First-principles data

PbNi3O4 (P4/nmm) by r2SCAN+U → total magnetic moment per atom 0.0 μB/atom
Ba₉BiV₅O₂₄ (Cm) by r²SCAN → total magnetic moment per atom 0.0 μB/atom
Cs2GeAs2 (Ibam) by rev-vdW-DF2 → total magnetic moment per atom 0.0 μB/atom
AlSCl (P-3m1) by optB86b-vdW → total magnetic moment per atom 0.0 μB/atom